{"compound": "C12H10CoN6O6", "space_group": "P21/c, #14", "method": "r2SCAN+rVV10", "mean atoms-in-molecules (AIM) charge on Co [e]": 1.43, "mean atoms-in-molecules (AIM) charge on C [e]": 0.73, "mean atoms-in-molecules (AIM) charge on O [e]": -1.25, "mean atoms-in-molecules (AIM) charge on N [e]": -0.99, "mean atoms-in-molecules (AIM) charge on H [e]": 0.33}
{"compound": "LaWN3", "space_group": "Pmc21, #26", "method": "r2SCAN meta-GGA", "mean atoms-in-molecules (AIM) charge on La [e]": 2.01, "mean atoms-in-molecules (AIM) charge on W [e]": 2.59, "mean atoms-in-molecules (AIM) charge on N [e]": -1.53}
{"compound": "Tl2SrI8", "space_group": "C2/m", "method": "r2SCAN+rVV10", "mean atoms-in-molecules (AIM) charge on Tl [e]": 0.76, "mean atoms-in-molecules (AIM) charge on Sr [e]": 1.55, "mean atoms-in-molecules (AIM) charge on I [e]": -0.38}
{"compound": "Tl2HgGeSe4", "space_group": "I-42m", "method": "r2SCAN+rVV10", "mean atoms-in-molecules (AIM) charge on Tl [e]": 0.57, "mean atoms-in-molecules (AIM) charge on Hg [e]": 0.43, "mean atoms-in-molecules (AIM) charge on Ge [e]": 1.02, "mean atoms-in-molecules (AIM) charge on Se [e]": -0.65}
{"compound": "YAg5Al2", "space_group": "Immm, #71", "method": "r2SCAN meta-GGA", "mean atoms-in-molecules (AIM) charge on Y [e]": 1.67, "mean atoms-in-molecules (AIM) charge on Ag [e]": -0.72, "mean atoms-in-molecules (AIM) charge on Al [e]": 0.96}
{"compound": "LaPd3Au9", "space_group": "C2/m", "method": "r2SCAN meta-GGA", "mean atoms-in-molecules (AIM) charge on La [e]": 1.86, "mean atoms-in-molecules (AIM) charge on Pd [e]": -0.03, "mean atoms-in-molecules (AIM) charge on Au [e]": -0.20}
{"compound": "C8H10F2N6O3", "space_group": "P-1, #2", "method": "r2SCAN+rVV10", "mean atoms-in-molecules (AIM) charge on C [e]": 1.07, "mean atoms-in-molecules (AIM) charge on H [e]": 0.46, "mean atoms-in-molecules (AIM) charge on O [e]": -1.27, "mean atoms-in-molecules (AIM) charge on N [e]": -1.33, "mean atoms-in-molecules (AIM) charge on F [e]": -0.68}
{"compound": "CsAuThSe3", "space_group": "Cmcm, #63", "method": "r2SCAN+rVV10", "mean atoms-in-molecules (AIM) charge on Cs [e]": 0.80, "mean atoms-in-molecules (AIM) charge on Au [e]": -0.20, "mean atoms-in-molecules (AIM) charge on Th [e]": 2.22, "mean atoms-in-molecules (AIM) charge on Se [e]": -0.94}
{"compound": "KAu(SeO4)2", "space_group": "C2/m, #12", "method": "r2SCAN meta-GGA", "mean atoms-in-molecules (AIM) charge on K [e]": 0.92, "mean atoms-in-molecules (AIM) charge on Au [e]": 1.33, "mean atoms-in-molecules (AIM) charge on Se [e]": 2.90, "mean atoms-in-molecules (AIM) charge on O [e]": -1.01}
{"compound": "ZrTaFe", "space_group": "Amm2", "method": "r2SCAN meta-GGA", "mean atoms-in-molecules (AIM) charge on Zr [e]": 1.26, "mean atoms-in-molecules (AIM) charge on Ta [e]": -0.34, "mean atoms-in-molecules (AIM) charge on Fe [e]": -0.92}
{"compound": "SrDy2Al2O7", "space_group": "I4/mmm, #139", "method": "r2SCAN meta-GGA", "mean atoms-in-molecules (AIM) charge on Sr [e]": 1.60, "mean atoms-in-molecules (AIM) charge on Dy [e]": 2.17, "mean atoms-in-molecules (AIM) charge on Al [e]": 2.59, "mean atoms-in-molecules (AIM) charge on O [e]": -1.59}
{"compound": "Al19CrO30", "space_group": "P1", "method": "r2SCAN+U", "mean atoms-in-molecules (AIM) charge on Al [e]": 2.59, "mean atoms-in-molecules (AIM) charge on Cr [e]": 1.86, "mean atoms-in-molecules (AIM) charge on O [e]": -1.70}